First-principles data

We ran optB88-vdW on SrLiCuO2 [P-4m2] (2 + 2 superlattice) and found that its CBM effective mass is 0.59 m0.
We ran GLLB-SC on alpha-cristobalite GeO2 [P41212] and found that its CBM effective mass is 0.51 m0.
We ran DFT (r2SCAN) on CaSeO4 [I41/a] and found that its CBM effective mass is 0.55 m0.
When Mg3Cd3Se2Te4 [Cm] is calculated with DFT (r2SCAN), the CBM effective mass is 0.15 m0.
When Rb$_2$K$_2$ZnCdPbSn [Cm, no. 8] (1 + 1 superlattice) is calculated with DFT (r2SCAN), the CBM effective mass is 0.69 m0.
We ran r2SCAN+D3(BJ) on Mg4ZnHgAs4 [P3m1] (1 + 1 superlattice) and found that its CBM effective mass is 0.21 m0.
When ordered KAu$_2$As$_{0.5}$P$_{0.5}$ [C2, no. 5] (3 + 3 superlattice) is calculated with DFT (PBEsol) (remark: doubtful: the gap is so narrow that the bands may be inverted), the CBM effective mass is 0.54 m0.
We ran SCAN on NaTaO$_3$ [R3c, no. 161] and found that its CBM effective mass is 0.69 m0.
When TiBrClI$_2$ [Cmmm, no. 65] (1 + 1 superlattice) is calculated with r2SCAN+D3(BJ) (remark: doubtful), the CBM effective mass is 0.59 m0.
We ran DFT (r2SCAN) on SrY$_2$Se$_2$S$_2$ [P2, no. 3] (2 + 2 superlattice) and found that its CBM effective mass is 0.46 m0.
When Rb$_2$Pt$_3$Se$_2$S$_2$ [Fmm2, no. 42] (1 + 1 superlattice) is calculated with optB88-vdW (remark: doubtful), the CBM effective mass is 0.78 m0.
When Cd2MgSe2Te [Imm2] is calculated with PBEsol+D3, the CBM effective mass is 0.11 m0.